Computed values

PBE gives BaSrRu2O6 (Imm2) (biaxially strained by -0.5% in the (001) plane) a DOS within ~0.2 eV of EF of 0.386 states/eV per atom, a spin polarization near the Fermi level of -40.46 %, a largest on-site spin moment of 1.328 Bohr magnetons, a strain energy per atom of 0.662 meV/atom and an average in-plane normal stress (+ tensile, − compressive) of -1.402 GPa.
PBE+SOC predicts that InAlB2Sb4 (Cm) (-3% biaxial strain in the (001) plane) has a DOS within ~0.2 eV of EF of 0.150 states/eV per atom.
PBE+U predicts that Ag3MnFe2O6 (P-3m1) has an E_f of -1.3 eV atom⁻¹.
PET-MAD-S 1.6 (machine-learned potential) gives SrHfRu4Si4 (C2/m) (-0.8% biaxial strain in the (010) plane) a strain energy per atom of 1.823 meV/atom and an average in-plane normal stress (+ tensile, − compressive) of -2.137 GPa.
RPBE predicts that orthorhombic SiSe2 (Ibam) has an electron effective mass of 0.60 mₑ.
Stillinger-Weber (force field) gives Hg3S2Se (P3m1) a compression modulus of 62 GPa.
PBEsol predicts that Sc5GaN6 (P4/mmm) has a V/N of 11 A^3/atom.
HSE06 gives tetragonal PbTiO3 (P4mm) (ε_[110] = +0.8%, uniaxial) a calculated minimum direct band gap of 3.423 eV.
WC gives Sr2MnS4 (I4/mmm) a DOS within ~0.2 eV of EF of 0.444 states/eV per atom, a spin polarization near the Fermi level of 38.71 % and a largest on-site spin moment of 2.892 Bohr magnetons.
PBE predicts that B2 MnAu (Pm-3m) (+3% biaxial strain in the (111) plane) has a DOS within ~0.4 eV of EF of 0.588 states/eV per atom, a largest on-site spin moment of 3.865 Bohr magnetons, a strain energy per atom of 20.79 meV/atom and an average in-plane normal stress (+ tensile, − compressive) of 6.324 GPa. Experimentally, unstrained MnAu (phase not stated) has an ordered moment of 4.6 μB (for Mn, neutron diffraction).
revPBE gives MnCoNi2 (Pmmm) a magnetic moment per atom of 0.0 μB/atom.
PBE predicts that NaLiSe (F-43m) (-2.25% biaxial strain in the (001) plane) has a theoretical density of 2.728 g/cm^3, an average nearest-neighbor distance of 2.783 Å, a d_min(Na–first shell) of 2.783 Å, a longest Na–neighbour distance in the first coordination sphere of 2.783 Å and a strain perpendicular to the (001) plane of 1.393 %.